Simulation summary

Crystal  Symmetry  Case  Theory  Remark  Result
MoIrSi  P-62m  -  DFT-r2SCAN  -  calculated band gap 0.00 eV
MgCd5SeTe5  P3m1  -  DFT-r2SCAN  -  hole mass (harmonic mean over directions) 0.270 m_e
HfRhAgSn  F-43m  -  MACE-MPA-0 (machine-learned potential)  -  elastic constant C11 141.2 GPa; elastic constant C12 142.2 GPa; elastic constant C44 63.91 GPa
Gd2CN2O2  P-3m1  -0.75% biaxial strain in the (0001) plane  DFT-PBEsol  -  largest spin moment on one atom 6.844 μB; energy relative to the unstrained cell 1.035 meV/atom; mean in-plane stress, positive in tension -1.572 GPa
Cs2PdIClBr2  Pm  -  DFT-r2SCAN  -  shear modulus (Hill average) 5.67 GPa; Young's modulus (Hill average) 14.18 GPa; Poisson's ratio (Hill average) 0.250; longitudinal speed of sound in a polycrystal 2.106 km/s; transverse speed of sound in a polycrystal 1.215 km/s
NbNiSi  Imma  -  DFT-PBEsol  -  calculated band gap 0.00 eV
CaMgO4  P21/c  P-1 order with 67% unlike pairs  N12-SX  doubtful: it includes the strain energy of another functional's geometry  energy relative to the P21/c order 0.175 meV/atom
Au8AgSn2  C2/m  -1.5% uniaxial strain along [100]  DFT-PBEsol  -  lattice constant a 15.04 Å; lattice constant b 4.176 Å; lattice constant c 6.590 Å; density 15.93 g/cm³; mean distance to the nearest neighbour 2.869 Å; shortest distance from Ag to its first shell of neighbours 2.871 Å